Simulation summary

NiCo2Ga3 (P4/mmm)
functional: DFT-HSE06
elastic constant C33: 245.3 GPa
elastic constant C44: 115.1 GPa
Poisson's ratio (Hill average): 0.290
longitudinal speed of sound in a polycrystal: 5.865 km/s
transverse speed of sound in a polycrystal: 3.187 km/s
elastic Debye temperature: 466.9 K

GeHfO₈Pb₂ (Cmmm, No. 65)
functional: WC
remark: doubtful: it includes the strain energy of another functional's geometry
formation energy: -1.6 eV/atom

Bi₄S₃Te₃ (Pmn2₁, No. 31), strained +2.25% in shear between [010] and [100]
functional: rVV10
energy relative to the unstrained cell: 0.058 meV/atom
shear stress: -0.005 GPa

AgHfTa (P4/nmm, No. 129)
functional: WC
density of states within about 0.2 eV of the Fermi level: 0.853 states/eV per atom

BiSbTe5 (Cm), -1% uniaxial strain along [010]
functional: HSE06+D3(BJ)
calculated band gap: 0.8 eV

HfN₂NbZr (R3m, No. 160)
functional: DFT-HSE06
volume: 13 Å³/atom

FePb (P6/mmm, No. 191)
functional: MACE-MPA-0 (machine-learned potential)
formation energy: 0.4 eV/atom

RbKAgAs (P21/m)
functional: PBEsol+D3
volume: 29 Å³/atom

GaLaNiPt (R3m, No. 160)
functional: DFT-PBEsol
bulk modulus: 99 GPa

O₆Pd₂Zr (P-31m, No. 162), -1% [1-100] uniaxial strain
functional: ωB97X
calculated smallest direct gap: 7.812 eV

CaGa₆Pd (P4/mmm, No. 123)
functional: DFT (LDA)
calculated band gap: 0.0 eV

Cd₃SSe₂ (P31m, No. 157)
functional: DFT-r2SCAN
volume: 28 Å³/atom

AlI₄Li (I-4, No. 82), biaxially strained by -0.5% in the (100) plane
functional: r2SCAN+D3(BJ)-ATM
volume: 39 Å³/atom

HfTi5N6 (P4/mmm)
functional: vdW-DF3-opt1
density of states within about 0.4 eV of the Fermi level: 0.393 states/eV per atom

Pd₃Ru₃Si₄Ta₂ (I4/mmm, No. 139)
functional: DFT-HSE06
formation energy: -0.5 eV/atom

Al₃CdGe₂Y₃ (P-62m, No. 189)
functional: DFT-HSE06
calculated band gap: 0.0 eV